Al$_2$SeS, 2D form, lattice fixed to that of Ga$_2$SeS by LDA+SOC -> electron band mass 0.47 mₑ
CO2-III (space group Cmce), +2.4% uniaxial strain along [100], other dimensions held by HSE06+D3 -> electron band mass 0.71 mₑ
wolframite-type ScTaO4 (space group P2/c), +2.4% uniaxial strain along [010] by SCAN -> electron band mass 2.09 mₑ
NaAuSe (space group Cmcm) by PBEsol (remark: doubtful: it relaxed to a cell whose proportions differ from the given one's by over 8%) -> electron band mass 0.33 mₑ
Ba$_2$ZnO$_3$ (space group Immm), uniaxial ε_[100] = +2%, ε$_⊥$ = 0 by MGGAC -> electron band mass 0.64 mₑ
Cu$_2$CaGeTe$_4$ (space group I-4) by r2SCAN (remark: doubtful: the gap is so narrow that the bands may be inverted) -> electron band mass 0.06 mₑ
C$_6$Br$_4$F$_8$N$_2$O$_6$ (space group P-1) by HSE06+D3(BJ) (remark: doubtful) -> electron band mass 5.94 mₑ
Cd$_6$S$_5$Te (space group R3), [1-100] axis strained uniaxially by -0.5% by EV93 -> electron band mass 0.17 mₑ
Ag$_2$HgBr$_2$I$_2$ (space group P1) by r2SCAN -> electron band mass 0.28 mₑ
BiInS$_3$ (space group R3m) by SCAN+rVV10 -> electron band mass 0.25 mₑ
C$_{22}$H$_{24}$S$_2$ (space group P-1), pressure: 1.5 GPa by HSE06+D3 (remark: doubtful) -> electron band mass 4.45 mₑ
LiHS (space group Pmc2$_1$) by PBEsol+D3(BJ) -> electron band mass 0.47 mₑ
SrHOBr (space group P6$_3$mc) by HSE12 -> electron band mass 0.35 mₑ
Pb2Zn2Se3Te (space group C2) by PBEsol -> electron band mass 0.43 mₑ
Cd$_2$Pb$_2$S$_2$SeTe (space group Amm2) by mBJ -> electron band mass 0.54 mₑ
Al$_5$Sb$_3$Se$_3$ (space group Pmm2), uniaxial ε_[010] = +2.4%, ε$_⊥$ = 0 by HLE17 -> electron band mass 0.22 mₑ